rVV10 run on 1T-tantalum diselenide finished: density = 8.233 g/cm³, mean distance to the nearest neighbour = 2.634 Å, lattice constant a = 3.530 Å, lattice constant c = 6.332 Å, mean distance from the Ta site to its 6 nearest neighbours = 2.634 Å [experimental value: density = 8.569 g/cm³ (1T), a = 3.477, c = 6.272 Å (1T)]
GGA-PBEsol run on GaAlNP in No. 156 finished: density = 3.914 g/cm³, mean distance to the nearest neighbour = 2.058 Å, lattice constant a = 3.459 Å, lattice constant c = 5.801 Å, mean distance from the P site to its 4 nearest neighbours = 2.272 Å
GGA-PBEsol run on Li4Rh2CdPb intermetallic in No. 160 finished: density = 7.426 g/cm³, mean distance to the nearest neighbour = 2.676 Å, lattice constant a = 4.441 Å, lattice constant c = 21.73 Å, mean distance from the Cd site to its 8 nearest neighbours = 2.707 Å
GGA-PBEsol run on antifluorite sodium selenide in No. 225 finished: density = 2.664 g/cm³, mean distance to the nearest neighbour = 2.935 Å, lattice constant a = 6.779 Å, mean distance from the Na site to its 4 nearest neighbours = 2.935 Å [experimental value: density = 2.62 g/cm³ (298 K), a = 6.81 Å (fluorite, X-ray diffraction)]
DFT-LDA run on CaMnSO2 in No. 123 finished: density = 4.155 g/cm³, mean distance to the nearest neighbour = 2.098 Å, lattice constant a = 3.704 Å, lattice constant c = 4.634 Å, mean distance from the Ca site to its 12 nearest neighbours = 2.850 Å
GGA-PBE run on Ni2VSi (nickel vanadium silicide) in No. 25 finished: density = 6.990 g/cm³, mean distance to the nearest neighbour = 2.446 Å, lattice constant a = 2.602 Å, lattice constant b = 3.440 Å, lattice constant c = 5.212 Å, mean distance from the V site to its 10 nearest neighbours = 2.563 Å
GGA-PBE run on WO3 (tungstic oxide) in No. 221 (remark: doubtful) finished: density = 6.873 g/cm³ [experimental value: WO3 (P21/c): density = 7.16 g/cm³]
GGA-PBEsol run on half-Heusler TiPtSn, (001) biaxial strain, ε = -3% finished: density = 10.58 g/cm³, mean distance to the nearest neighbour = 2.644 Å, shortest distance from Ti to its first shell of neighbours = 2.644 Å, longest distance from Ti to its first shell of neighbours = 2.644 Å, strain normal to the (001) plane = 3.558 %